First-principles data

Gold substituting for aluminum (Au_Al) in wurtzite AlN [P63mc, No. 186] (q = -1, S = 1/2, approximately C_3v symmetry) was studied in HSE06, where its total spin population on the Al atoms equals 0.02 electrons, its total spin population on the Au atoms equals 0.40 electrons and its total spin population on the N atoms equals 0.58 electrons.

Within DD-PBE0 on HSE06 geometries, carbon substituting for oxygen adjacent to magnesium substituting for aluminum (C_O–Mg_Al) in corundum (Al2O3) (spin-1/2 center with charge 0 and roughly C1 symmetry) is found to have a total spin population on the Al atoms of 0.07 electrons, a total spin population on the C atoms of 0.71 electrons, a total spin population on the Mg atoms of 0.03 electrons and a total spin population on the O atoms of 0.19 electrons.